free-standing (001) slab of polar orthorhombic (Pca21) HfO2 with 6 cation layers, polar c axis, 1 NH3 adsorbed on each surface per 26 Å² cell, surfaces labeled by the as-cut polarization / HSE06 on r2SCAN+rVV10 geometries (remark: not checked against measurements; the film left that phase as it relaxed, and what it became depends on the search) / excess energy per surface area (mean of both faces, relative to the crystal and free NH3 at 0 K): 0.874 J/m² / energy relative to the bulk monoclinic (P21/c) phase and free NH3 at 0 K: 310.8 meV per cation
a free-standing (101) film of 8 cation layers cut from polar orthorhombic (Pca21) Hf0.5Zr0.5O2, polar axis c, Hf and Zr in alternate planes, with 1 × (O replaced by NH) on each face per 37 Å² cell / r2SCAN on r2SCAN+rVV10 geometries (remark: not checked against measurements; includes the effect of the field from its faces' net charge) / excess energy per surface area (mean of both faces, relative to the crystal and free NH3 and H2O at 0 K): 2.393 J/m² / energy relative to the bulk monoclinic (P21/c) phase and free NH3 and H2O at 0 K: 741.7 meV per cation / energy change from the bare film (per O replaced by NH, taking up NH3 and giving off H2O, negative if favorable): 1.015 eV
free-standing (111) slab of polar orthorhombic (Pca21) ZrO2 with 5 cation layers, polar axis ∥ c, surface O-to-F exchange (2 F per O) at a coverage of 2 exchanged O per 46 Å² on each face / r2SCAN+rVV10 (remark: not checked against measurements; includes the effect of the field from its faces' net charge; it may have no barrier to the lower form; only metastable) / excess energy per surface area (mean of both faces, relative to the crystal and free HF and H2O at 0 K): 0.047 J/m² / energy relative to the bulk monoclinic (P21/c) phase and free HF and H2O at 0 K: 48.3 meV per cation / energy change from the bare film (per O replaced by 2 F, taking up HF and giving off H2O, negative if favorable): -2.201 eV / energy above the lowest structure found for this film: 18 meV per cation